First-principles data

We ran DFT-LDA on Br5Cd2ClCs2 (space group I4/mmm) (remark: doubtful: it includes the strain energy of another functional's geometry) and found that its mixing energy relative to CsCdCl3 and CsCdBr3 in the Pm-3m structure is 3.159 meV atom⁻¹.
When CsCdBr2Cl (space group P4/mmm) is calculated with LAK (remark: doubtful: the cell and its end members may not have kept one structure), the mixing energy relative to CsCdCl3 and CsCdBr3 in the Pm-3m structure is 4.025 meV atom⁻¹.